Calculated properties

formula & space group & case & theory & remark & result \\
\hline
β-Mg$_{2}$SiO$_{4}$ & - & Sb at the Si position, 1 in 4 & DFT-r2SCAN & - & total spin moment per cell 1 Bohr magnetons; largest local spin magnetic moment μ$_{spin}$ 0.214 Bohr magnetons \\
Ca2MgPAs & Cmc21 & neutral As vacancy, 30-atom cell & DFT (LDA) & doubtful: a missing or small moment may come from starting with too little spin, or none & total spin moment per cell 0.000 Bohr magnetons; largest local spin magnetic moment μ$_{spin}$ 0.000 Bohr magnetons \\
Ba$_{2}$BiTaO$_{6}$ & R$\bar{3}$ & Sr at the Ta position, 1 in 4 & DFT-r2SCAN & - & total spin moment per cell 2.983 Bohr magnetons; largest local spin magnetic moment μ$_{spin}$ 0.297 Bohr magnetons \\
SrCaHf2O6 & Imm2 & In substituting for Hf, 1 in 6 & CAM-B3LYP & - & total spin moment per cell 1 Bohr magnetons \\
La$_{4}$Ti$_{3}$O$_{12}$ & R$\bar{3}$ & Sc at the Ti position (site 2 of 2), 1 in 6 & DFT-PBEsol & - & total spin moment per cell 0.968 Bohr magnetons; largest local spin magnetic moment μ$_{spin}$ 0.194 Bohr magnetons \\
PH$_{4}$Br & P4/nmm & neutral interstitial H, 48-atom cell & DFT (LDA) & - & total spin moment per cell 1 Bohr magnetons \\
Mg$_{2}$TiSiN$_{4}$ & Pmn2$_{1}$ & O at the N position (site 1 of 3), 1 in 16 & HLE17 & - & total spin moment per cell 1 Bohr magnetons; largest local spin magnetic moment μ$_{spin}$ 0.925 Bohr magnetons \\
orthorhombic PtCs$_2$Cl$_2$Br$_2$ & Pmm2 & V$_{\mathrm{Br}}^{×}$ defect, periodic cell with 28 atoms & WC & - & total spin moment per cell 1 Bohr magnetons; largest local spin magnetic moment μ$_{spin}$ 0.700 Bohr magnetons \\
Ca$_{4}$IrO$_{6}$ & R$\bar{3}$c & Y at the Ca position (8-fold site), 1 in 16 & DFT-r2SCAN & - & total spin moment per cell 3 Bohr magnetons; largest local spin magnetic moment μ$_{spin}$ 0.452 Bohr magnetons \\
HgZn2S2Te & P3m1 & neutral S-on-Hg antisite, 24-atom cell & DFT-PBEsol & doubtful: the moment doesn't fit the electron count, so bands are partly filled on this k-mesh & total spin moment per cell 0.667 Bohr magnetons; largest local spin magnetic moment μ$_{spin}$ 0.167 Bohr magnetons \\
KLaFe$_{2}$O$_{6}$ & P4/mmm & neutral La vacancy, 40-atom cell & MS1 & doubtful & total spin moment per cell 29.19 Bohr magnetons \\
ZnAl$_{2}$SeTe$_{3}$ & P1 & neutral Se-on-Al antisite defect (site 1 of 2), 35-atom cell & DFT-PBEsol & - & total spin moment per cell 1 Bohr magnetons; largest local spin magnetic moment μ$_{spin}$ 0.229 Bohr magnetons \\